O vacancy near the interface of amorphous HfO2 on single-layer WSe2, 2.0 Å into the amorphous HfO2 from interface 2, at a site bonded to 3 Hf
functional: HISS
remark: one site in one model; shallow levels aren't counted; the defect moves or rebonds away from this site; a lower structure may be missing
stable charge state with the Fermi level at the VBM of monolayer WSe2: 2 e
stable charge state with the Fermi level at the conduction band minimum of monolayer WSe2: 0.00 e